Computed values

Crystal; Symmetry; System; Theory; Result; lab value
Mg2GeS4; #62; -; r²SCAN+rVV10; "shear modulus 33 GPa; Young's modulus 83 GPa"; -
ordered CsHg0.75Zn0.25In0.5Al0.5Te3(001); #5; -; r2SCAN; surface energy 0.15 J/m2; -
potassium calcium bromide; #62; temperature: 300; Boltzmann equation in PET-MAD, on a structure that the potential relaxed and DFT didn't; "share of the lattice thermal conductivity that is tunnelling between modes at 300 K by the Boltzmann equation in a learned potential 33.62 %; share of the heat-carrying phonons' scattering that is by four-phonon collisions at 300 K by the Boltzmann equation in a learned potential 21.2 %; free path beyond which half of the heat is carried at 300 K by the Boltzmann equation in a learned potential 3.2 nm; lattice thermal conductivity along a at 300 K by the Boltzmann equation in a learned potential 0.65 W/(m K); lattice thermal conductivity along b at 300 K by the Boltzmann equation in a learned potential 0.70 W/(m K); lattice thermal conductivity along c at 300 K by the Boltzmann equation in a learned potential 0.56 W/(m K)"; -
LiCdInP2; #115; -; r2SCAN; calculated band gap 0.74 eV; -
Ti3N2; #62; -; r2SCAN; "density 5.06 g/cm³; energy above competing phases 12 meV/atom; cohesive energy 6.39 eV/atom; states at Fermi level 0.41 per eV per atom"; -
ZrTeS; #11; -; r²SCAN+rVV10; volume 28.2 Å³/atom; -
SiC; Pnnm; start: r²SCAN, carriers: holes; G₀W₀@r²SCAN; "hole mass by G0W0, in the lightest direction 0.66 mₑ; hole mass by G0W0, in the heaviest direction 1.72 mₑ; assured density-of-states mass of the holes by G0W0 1.61 mₑ; complexity factor of the holes by G0W0 1.9; assured complexity factor of the holes by G0W0 1.9"; -
HfPd2Ag3; P4/nmm; -; r2SCAN; resistivity at 300 K of a square wire 8 nm wide in r2SCAN 24.5 μΩ cm; -
ordered Sn0.8Si0.2Te; #160; -; r²SCAN+rVV10; formation energy -0.16 eV/atom; -
ZrNbN; #123; -; r2SCAN; "density 7.70 g/cm³; energy above competing phases 15 meV/atom; cohesive energy 6.92 eV/atom; states at Fermi level 0.57 per eV per atom"; -
La3Sb5Te12; #160; -; optB86b-vdW; magnetic moment 0.00 μB/atom; -
KBa5Ru2H13O; #83; -; r2SCAN; calculated least direct gap 2.62 eV; -
Sc2Nb7Ni; #123; -; r2SCAN; volume 18.1 Å³/atom; -
CuNi5S4; C2; (10-1) surface, no spin; PBEsol; work function 5.17 eV; -
BeGa2O4; #62; -; r²SCAN, at 300 K with vibrations; volume at 300 K with vibrations by r2SCAN 9.12 Å³ per atom; -
TiGe3O8; Cmmm; -; r2SCAN; magnetic moment 0.00 μB/atom; -
hexagonal rhenium diboride; -; -; r²SCAN, with independent particles; "film's extinction coefficient k at 365 nm 1.82; film's refractive index n at 365 nm 3.07"; -
(OF2)(SF6); #4; -; HSE06; calculated least direct gap 6.31 eV; -
Li3CrF6; #14; -; r²SCAN+U; formation energy -3.11 eV/atom; -
TaO(AsO4); #19; -; r2SCAN; "shear modulus 45 GPa; Young's modulus 108 GPa"; -
LaBeSbO5; C2/c; -; r2SCAN; electronic permittivity by r2SCAN 3.80; -
Y2O3; R-3c; -; r2SCAN; formation energy -3.83 eV/atom; Y2O3 (cubic, Ia-3): formation enthalpy = -455.4 kcal/mol (298 K)
Li11NiV3O10F5; #5; -; r²SCAN+U; "shear modulus 70 GPa; Young's modulus 171 GPa"; -
half-Heusler LuNiSb; #216; -; r2SCAN; "density 9.79 g/cm³; energy above competing phases -149 meV/atom; cohesive energy 4.80 eV/atom"; -